| compound | symmetry | case | functional | remark | result |
|---|---|---|---|---|---|
| DySCl (001) surface | Pmmn, no. 59 | - | r²SCAN+rVV10 | 4f levels left out | ionization energy 7.08 eV |
| CaAs2O6 | P-31m | ion: Li, by: interstitial, directions: 1 | a learned potential (on structures that it relaxed and DFT didn't) | - | migration barrier for interstitial Li along the easiest path, by a learned potential 0.85 eV |
| w-boron nitride | - | - | r²SCAN, without spin-orbit coupling, over all directions | - | mean electron effective mass 0.41 m_e |
| Zn3Ge7P6 | P-42m, no. 111 | - | r²SCAN | - | shear modulus 55 GPa; Young's modulus 133 GPa |
| TiVCoHg | P4/nmm, no. 129 | - | r²SCAN | - | density 9.69 g/cm³; energy above competing phases 104 meV/atom; cohesive energy 3.74 eV/atom; states at Fermi level 0.77 per eV per atom |
| Th4MnFe3Si4 | P-42m, no. 111 | - | r²SCAN | - | density 8.96 g/cm³; energy above competing phases 33 meV/atom; cohesive energy 5.47 eV/atom; states at Fermi level 0.52 per eV per atom |
| AlHfTaO6 | P4_2nm, no. 102 | - | r²SCAN | - | volume 11.0 Å³/atom |
| Tl2WO4 (thallium tungstate) | C2, no. 5 | (001) surface plane | r²SCAN+rVV10 | - | surface energy 0.25 J/m2 |
| NaPtGa2 | Pnma, no. 62 | - | r²SCAN+rVV10 | - | bulk modulus 87 GPa |
| Ca2Zr3O8 | C2/m, no. 12 | - | r²SCAN0 | - | net magnetic moment 0.00 μB/atom |
| Mg3CTe (310) surface | Pm-3m, no. 221 | - | r²SCAN+rVV10 | - | surface energy 1.08 J/m2 |
| Ba2Sr3Ca(BO3)4 | P2/m | - | HSE | - | formation energy -2.92 eV/atom |